Calculated properties

crystal; space group; system; theory; remark; result
cubic PdAu; Pm3̄m, #221; on the lattice of PdCu; r2SCAN; -; "density of states within about 0.2 eV of the Fermi level 0.485 states/eV per atom; mean Fermi velocity 6.072 10⁵ m/s; shear modulus (Hill average) 83.59 GPa; Young's modulus (Hill average) 236.5 GPa; elastic constant C11 478.3 GPa; elastic constant C12 452.9 GPa"
bcc lead; -; -; r2SCAN; -; "density of states within about 0.2 eV of the Fermi level 0.571 states/eV per atom; mean Fermi velocity 13.62 10⁵ m/s"
ScMnNi4In2; R-3m; -1.5% biaxial strain in the (0001) plane; PBE; -; "density of states within about 0.2 eV of the Fermi level 0.596 states/eV per atom; spin polarisation near the Fermi level -21.48 %; largest spin moment on one atom 3.558 μB; energy relative to the unstrained cell 5.311 meV/atom; mean in-plane stress, positive in tension -3.932 GPa"
Ti₄SSeTe₆; -; 2D slab; PBE; -; density of states within about 0.2 eV of the Fermi level 0.435 states/eV per atom
orthorhombic Nb₂AsP; Imm2, #44; -; PBEsol; doubtful; density of states within about 0.2 eV of the Fermi level 0.185 states/eV per atom
rhombohedral yttrium; R3̄m, #166; at 6 GPa; AM05+SOC; -; density of states within about 0.2 eV of the Fermi level 1.250 states/eV per atom
TiP; P63/mmc; -; PBE; -; density of states within about 0.2 eV of the Fermi level 0.385 states/eV per atom
NiAsS; Immm; -; PBEsol; -; density of states within about 0.2 eV of the Fermi level 0.352 states/eV per atom
Pb2HfNbO6; P4/mmm; +2.4% biaxial strain in the (110) plane; PBEsol; -; "density of states within about 0.2 eV of the Fermi level 0.371 states/eV per atom; energy relative to the unstrained cell 12.01 meV/atom; mean in-plane stress, positive in tension 5.988 GPa"
Sn2Ge5Pb; P3m1; -; PBEsol; -; density of states within about 0.2 eV of the Fermi level 0.257 states/eV per atom
B4N2AsP; P1; +2% uniaxial strain along [001], other dimensions held; r2SCAN+rVV10; -; density of states within about 0.2 eV of the Fermi level 0.134 states/eV per atom
alpha-zirconium; P6₃/mmc, #194; -; PBEsol; -; density of states within about 0.2 eV of the Fermi level 1.028 states/eV per atom
hexagonal TiCuSn; P6₃mc, #186; -; PBEsol; doubtful; density of states within about 0.2 eV of the Fermi level 0.569 states/eV per atom
monoclinic Ti₂IrPtSi₄; Pm, #6; +2.25% shear strain between [010] and [100]; r2SCAN+D3(BJ)-ATM; -; density of states within about 0.2 eV of the Fermi level 0.403 states/eV per atom
monoclinic CoPt₂NiGe₄; Pm, #6; -; MS2; -; density of states within about 0.2 eV of the Fermi level 0.365 states/eV per atom
tetragonal Sc₂AlGaSb₄; P4/mmm, #123; -; PBEsol; -; density of states within about 0.2 eV of the Fermi level 0.509 states/eV per atom
beta-In2Se3; R-3m; on the lattice of Sb2Se3; LDA; doubtful; density of states within about 0.2 eV of the Fermi level 0.118 states/eV per atom
TiZr2TaSi4; Pmm2; -; PBEsol; -; density of states within about 0.2 eV of the Fermi level 0.572 states/eV per atom
body-centered cubic molybdenum; -; -; SCAN; doubtful; density of states within about 0.2 eV of the Fermi level 0.558 states/eV per atom
monoclinic Ru₂CuNi; P2/m, #10; at 5 GPa; PBEsol; -; "density of states within about 0.2 eV of the Fermi level 1.225 states/eV per atom; mean Fermi velocity 3.446 10⁵ m/s"
Co2Ge; P63/mmc; at 6 GPa; PBEsol; -; density of states within about 0.2 eV of the Fermi level 1.022 states/eV per atom
MnZrPTe₂; -; 2D slab; LDA; -; "density of states within about 0.2 eV of the Fermi level 0.448 states/eV per atom; spin polarisation near the Fermi level -67.56 %; largest spin moment on one atom 2.070 μB"
hcp niobium; P6₃/mmc, #194; -; PBEsol; -; "density of states within about 0.2 eV of the Fermi level 1.336 states/eV per atom; mean Fermi velocity 5.067 10⁵ m/s"
orthorhombic Ta₃Al₅; Pmmm, #47; +1% biaxial strain in the (001) plane; LAK; -; density of states within about 0.2 eV of the Fermi level 0.449 states/eV per atom